First-principles data

Task: estimate the phonons alone in PBEsol, with the spins held in order, at 300 K result for the Sc-Zr-Fe compound ScZrFe$_{4}$ (space group F$\bar{4}$3m, no. 216).
Answer: ρ$_{ph}$(300 K) 20.21 μΩ-cm and mean free path of conduction electrons at 300 K limited by lattice vibrations alone 5.9 nm

In experiments on La3S4 (cubic, I-43d), the resistivity is 350 μΩ cm (300 K).
Task: estimate the phonons alone in r²SCAN, at 300 K result for La$_{3}$S$_{4}$ (lanthanum sulfide) (space group Cmmm, no. 65) (spin-orbit: if heavy).
Answer: ρ$_{ph}$(300 K) 45.35 μΩ-cm and electronic mean free path ℓ at T = 300 K from r²SCAN, with any spin–orbit coupling correction included 7.4 nm